First-principles data

formula  space group  case  theory  result  expt.
C$_{12}$H$_{10}$Br$_2$CdN$_2$O$_4$  P$\bar{1}$  -  HSE06+D3  density 2.359 g/cm³; mean distance to the nearest neighbour 1.275 Å; lattice constant a 3.868 Å; lattice constant b 6.788 Å; lattice constant c 14.20 Å; mean distance from the Br site to its 6 nearest neighbours 2.846 Å  -
Au$_2$Sn$_2$Te$_3$  Cmce  -  PBEsol  density 8.849 g/cm³; mean distance to the nearest neighbour 2.754 Å; lattice constant a 7.714 Å; lattice constant b 10.87 Å; lattice constant c 9.077 Å; mean distance from the Au site to its 7 nearest neighbours 3.169 Å  -
C$_8$H$_6$N$_2$O$_2$Se$_4$  P$\bar{1}$  -  r²SCAN+D3(BJ)  density 2.763 g/cm³; mean distance to the nearest neighbour 1.320 Å; lattice constant a 4.689 Å; lattice constant b 6.009 Å; lattice constant c 10.58 Å; mean distance from the Se site to its first shell of neighbours 1.853 Å  -
HfZr5S6  P-62m  -  r²SCAN  density 5.792 g/cm³; mean distance to the nearest neighbour 2.502 Å; lattice constant a 6.328 Å; lattice constant c 6.838 Å; mean distance from the S site to its 5 nearest neighbours 2.571 Å  -
scandium pyrosilicate  P2$_1$/c  -  r²SCAN  density 3.404 g/cm³; mean distance to the nearest neighbour 1.708 Å; lattice constant a 4.686 Å; lattice constant b 10.20 Å; lattice constant c 5.303 Å; β of the conventional cell 96.70 °  Sc2Si2O7 (C2/m): density 3.39 g/cm³
Fe$_3$Pt  P4/mmm  -  PBEsol  density 12.03 g/cm³; mean distance to the nearest neighbour 2.494 Å; lattice constant a 2.878 Å; lattice constant c 6.042 Å; shortest distance from Pt to another atom 2.625 Å  -
Pt$_2$NiGe$_3$  R3m  -  r²SCAN  density 10.90 g/cm³; mean distance to the nearest neighbour 2.472 Å; lattice constant a 3.940 Å; lattice constant c 22.66 Å; mean distance from the Ge site to its first shell of neighbours 2.770 Å  -
Ta$_2$Ir$_{12}$AlGa  I4/mmm  -  PBEsol  density 20.04 g/cm³; mean distance to the nearest neighbour 2.716 Å; lattice constant a 5.474 Å; lattice constant c 15.29 Å; mean distance from the Ir site to its 12 nearest neighbours 2.726 Å  -
TaW$_2$Pt  Fm$\bar{3}$m  -  PBEsol  density 19.27 g/cm³; mean distance to the nearest neighbour 2.751 Å; lattice constant a 6.353 Å; mean distance from the Pt site to its 8 nearest neighbours 2.751 Å  -
β-cobalt tetraborate  -  ferromagnetic (001) planes stacked antiferromagnetically  r²SCAN  density 3.917 g/cm³; mean distance to the nearest neighbour 1.509 Å  -
Ru$_2$CoNiAl$_4$  P4mm  -  r²SCAN  density 7.128 g/cm³; mean distance to the nearest neighbour 2.513 Å; lattice constant a 2.940 Å; lattice constant c 11.53 Å; mean distance from the Co site to its 14 nearest neighbours 2.670 Å  -
TaPt$_3$  Pm$\bar{3}$m  -  r²SCAN  density 20.26 g/cm³; mean distance to the nearest neighbour 2.811 Å; lattice constant a 3.975 Å; mean distance from the Pt site to its 12 nearest neighbours 2.811 Å  -
Ta$_8$V$_3$CrIr$_4$  Pm$\bar{3}$m  -  r²SCAN  density 16.03 g/cm³; mean distance to the nearest neighbour 2.728 Å; lattice constant a 6.306 Å; mean distance from the Ta site to its 8 nearest neighbours 2.731 Å  -
C$_8$H$_6$As$_2$O$_2$Te$_4$  P$\bar{1}$  P = 1.5 GPa  r²SCAN+D3(BJ)  density 4.045 g/cm³; mean distance to the nearest neighbour 1.462 Å; mean distance from the As site to its 3 nearest neighbours 1.936 Å  -
AuAgGa2  Cmcm  -  r²SCAN  density 10.57 g/cm³; mean distance to the nearest neighbour 2.709 Å; lattice constant a 3.279 Å; lattice constant b 10.27 Å; lattice constant c 8.286 Å; mean distance from the Ag site to its 13 nearest neighbours 2.995 Å  -
Pt$_5$Ni$_4$Co  P4/mmm  -  PBEsol  density 16.41 g/cm³; mean distance to the nearest neighbour 2.604 Å; lattice constant a 2.673 Å; lattice constant c 17.97 Å; mean distance from the Co site to its 12 nearest neighbours 2.629 Å  -
Li$_3$NbO$_8$  I$\bar{4}$2m  -  HSE06  density 3.124 g/cm³; mean distance to the nearest neighbour 1.658 Å; lattice constant a 5.593 Å; lattice constant c 8.215 Å; mean distance from the Li site to its first shell of neighbours 2.559 Å  -
Nb6Cr  C2/m  -  r²SCAN  density 8.471 g/cm³; mean distance to the nearest neighbour 2.727 Å; lattice constant a 10.24 Å; lattice constant b 3.233 Å; lattice constant c 7.312 Å; β of the conventional cell 99.21 °  -
MoTi2S4Se2  P-3m1  -  r²SCAN+rVV10  density 4.494 g/cm³; mean distance to the nearest neighbour 2.444 Å; lattice constant a 3.392 Å; lattice constant c 17.73 Å; mean distance from the Ti site to its 6 nearest neighbours 2.468 Å  -
B$_3$N$_2$Sb  Fmm2  -  r²SCAN+D3(BJ)  density 3.711 g/cm³; mean distance to the nearest neighbour 1.582 Å; lattice constant a 2.576 Å; lattice constant b 6.363 Å; lattice constant c 19.90 Å; mean distance from the Sb site to its 3 nearest neighbours 2.480 Å  -
Hg4SSe2Te  P2/m  -  r²SCAN  density 9.618 g/cm³; mean distance to the nearest neighbour 2.863 Å; lattice constant a 7.069 Å; lattice constant b 4.084 Å; lattice constant c 7.096 Å; β of the conventional cell 109.3 °  -
La2S2Te  Immm  -  r²SCAN  density 4.320 g/cm³; mean distance to the nearest neighbour 2.944 Å; lattice constant a 4.508 Å; lattice constant b 5.521 Å; lattice constant c 14.51 Å; mean distance from the La site to its 6 nearest neighbours 2.999 Å  -
NbRu$_2$Cu  P4/mmm  -  r²SCAN  density 10.61 g/cm³; mean distance to the nearest neighbour 2.674 Å; lattice constant a 3.940 Å; lattice constant c 3.615 Å; mean distance from the Cu site to its 12 nearest neighbours 2.711 Å  -
CrCdO$_6$I  P$\bar{3}$1c  -  r²SCAN  density 5.883 g/cm³; mean distance to the nearest neighbour 1.947 Å; lattice constant a 5.115 Å; lattice constant c 9.651 Å  -